DFT (PBEsol) predicts that the neutral Sb vacancy (site 2 of 3) in ordered Ba0.5Sr0.5PtSb3 (#5) (supercell size: 30 atoms) has a density of states within about 0.4 eV of the Fermi level of 0.460 states/eV per atom.
DFT (PBE) gives a sheet of Bi2S2Se a calculated band gap of 1.02 eV.
DFT (PBEsol) gives the (001) surface of lithium metaaluminate (#92) (slab thickness = 9.4 Å) a surface energy of 1.71 J/m2.
GFN1-xTB (tight binding) predicts that Ga5AlP3As3 (#6) has an elastic Debye temperature of 328.3 K.
DFT-LDA gives a neutral Al antisite on the In site in ordered In0.5Al0.5N (#156) (relative to the pure elements, supercell of 36 atoms) (remark: doubtful: it includes the strain energy of another functional's geometry) a formation energy of -3.18 eV.
r2SCAN meta-GGA predicts that S on the Se site (5-fold site) in wilkmanite (trinickel tetraselenide) (#12) (6.25% S doping) has a lattice constant a of 12.02 Å, a lattice constant b of 3.607 Å, a lattice constant c of 6.128 Å, a mean distance from the doped site to its 5 nearest neighbours of 2.386 Å and a change in volume per atom of -0.949 %.
DFT (PBEsol) predicts that the (001) surface of rock salt hafnium monocarbide (#225) (slab thickness = 7.0 Å) has a work function of 3.94 eV. In the lab, HfC (Fm-3m) shows a work function of 3.4 eV.
revPBE predicts that the (100) surface of HfTiN (#65) (slab thickness = 3.5 Å) has a calculated band gap of 0.00 eV.
HSE06 hybrid DFT gives the (110) surface of CsCl-type caesium iodide (slab thickness = 9.6 Å) an electron affinity of 1.26 eV. As measured, CsI (Pm-3m) has an electron affinity of 0.1 eV.
DFT (PBE) gives PtNiGeSi (#11) a density of states within about 0.4 eV of the Fermi level of 0.372 states/eV per atom.
r2SCAN meta-GGA gives SnSi2Ge3 (#156) a formation energy of 0.08 eV/atom.
DFT-LDA gives a sheet of monoclinic GeP (C2/m) (1 layer) an electron effective mass of 0.25 m_e.
PET-OMAD-S+D3(BJ) (machine-learned potential) gives TiSiC2 (#156) a bulk modulus of 189 GPa.
DFT (PBEsol) gives P on the Se site (site 2 of 3) in ZnCr2O2Se2 (#8) (substituted fraction x = 1/8) a net spin moment of the cell of 23 μB and a largest spin moment on one atom of 2.449 μB.
DFT (PBEsol) gives the (110) surface of half-Heusler ZrCoBi (slab thickness = 8.7 Å) a surface energy of 1.66 J/m2.
r2SCAN meta-GGA gives NbWCN (P3m1) a volume of 10.7 Å³/atom.
r2SCAN meta-GGA gives NbVSn2O8 (#71) (remark: doubtful: the cell and its end members may not have kept one structure) an energy of mixing from VSn3O8 and Nb3VO8 in the Immm structure of -40.59 meV/atom.
AM05 predicts that indium orthotantalate (#63) (remark: doubtful: it includes the strain energy of another functional's geometry) has a formation energy of -2.15 eV/atom.
DFT (PBEsol) predicts that a sheet of Ge2SSe3 has a density of states within about 0.4 eV of the Fermi level of 0.249 states/eV per atom.
DFT (PBEsol) predicts that Co on the Ni site in Y2PdNiBi2 (#160) (substituted fraction x = 1/4) has a substitution energy of 0.77 eV.
r2SCAN meta-GGA predicts that the (100) surface of tetragonal ZrOS (P4/nmm) (9.0 Å film) has an ionization potential of 6.18 eV.
r2SCAN meta-GGA predicts that Ta2Si3C5 (#8) (remark: doubtful) has a density of states within about 0.4 eV of the Fermi level of 0.192 states/eV per atom.
PW91 predicts that the (10-10) surface of L11 NiCu (R-3m) (4.3 Å film) has a density of states within about 0.2 eV of the Fermi level of 1.095 states/eV per atom, a spin polarisation near the Fermi level of -61.60 % and a largest spin moment on one atom of 0.633 μB.
DFT (PBE) predicts that Ba4Zr2TiNbO12 (I4/mmm) has a volume of 14.4 Å³/atom.